DFT results

[RPBE] Ru diffusion along the Σ5 (310)[001] symmetric tilt grain boundary in fcc Cu (remark: the same calculation in r2SCAN missed its lab check): Em of the substitutional Ru–Cu vacancy pair along [001] = 0.76 eV, Em of the substitutional Ru–Cu vacancy pair along [1-30] = 0.95 eV, Ru interstitial(cy) migration barrier along [001] = 0.73 eV